First-principles data

The ligand transfer O* + SOCl2 → O-SOCl* + Cl*, which hands Cl to a top Sn atom (originally bonded to 5 O) on (110)-oriented rutile SnO₂ with a bare surface (surface unit cell of 1.29 nm²) was studied in r2SCAN+rVV10 (remark: sensitive to the slab's thickness), where its q_Bader(Sn, reacting atom) at the TS equals 2.53 e, its q_Bader(O, reacting atom) at the TS equals -1.20 e, its q_Bader(S, reacting atom) at the TS equals 1.82 e and its q_Bader(Cl, reacting atom) at the TS equals -0.43 e.